| Compound | Space group | System | Theory | Result |
|---|---|---|---|---|
| Ta3TiW2Pt2 | I4mm | - | EAM (force field) | shear modulus (Hill average) 69.11 GPa; Young's modulus (Hill average) 185.8 GPa; elastic constant C11 301.6 GPa; elastic constant C12 116.6 GPa; elastic constant C13 174.4 GPa; elastic constant C33 253.1 GPa |
| Mg2HgS2Te | Imm2 | - | GGA-PBEsol | shear modulus (Hill average) 15.18 GPa; Young's modulus (Hill average) 41.31 GPa; Poisson's ratio (Hill average) 0.361; longitudinal speed of sound in a polycrystal 3.878 km/s; transverse speed of sound in a polycrystal 1.810 km/s |
| lutetium oxide iodide (LuOI) | P4/nmm | lattice parameters set to NpOI values | r2SCAN+D3(BJ) | shear modulus (Hill average) 18.85 GPa; Young's modulus (Hill average) 43.21 GPa; elastic constant C11 93.06 GPa; elastic constant C12 -0.10 GPa; elastic constant C13 4.94 GPa |
| Zr4Ti3Al5V4 | I4mm | - | PET-OMat-S (machine-learned potential) | shear modulus (Hill average) 46.20 GPa; Young's modulus (Hill average) 121.6 GPa; elastic constant C11 162.1 GPa; elastic constant C12 72.60 GPa; elastic constant C13 93.59 GPa; elastic constant C33 145.5 GPa |
| CaPt2AlGa | P4/nmm | - | PET-MAD-S 1.6 (machine-learned potential) | shear modulus (Hill average) 28.58 GPa; Young's modulus (Hill average) 78.27 GPa; elastic constant C11 125.6 GPa; elastic constant C12 66.80 GPa; elastic constant C13 99.50 GPa; elastic constant C33 149.5 GPa |
| CoTaNbSb3 | I2_12_12_1 | - | PET-OMat-S (machine-learned potential) | shear modulus (Hill average) 54.35 GPa; Young's modulus (Hill average) 142.0 GPa; Poisson's ratio (Hill average) 0.306; longitudinal speed of sound in a polycrystal 4.461 km/s; transverse speed of sound in a polycrystal 2.359 km/s; elastic Debye temperature 290.3 K |
| Zr4HfCrN6 | C2/m | - | PET-OMat-S (machine-learned potential) | shear modulus (Hill average) 88.86 GPa; Young's modulus (Hill average) 224.3 GPa; Poisson's ratio (Hill average) 0.262; longitudinal speed of sound in a polycrystal 6.163 km/s; transverse speed of sound in a polycrystal 3.499 km/s; elastic Debye temperature 493.1 K |
| Cd3Hg2Se4Te | Imm2 | - | r²SCAN | shear modulus (Hill average) 14.35 GPa; Young's modulus (Hill average) 39.13 GPa; Poisson's ratio (Hill average) 0.363; longitudinal speed of sound in a polycrystal 3.213 km/s; transverse speed of sound in a polycrystal 1.488 km/s |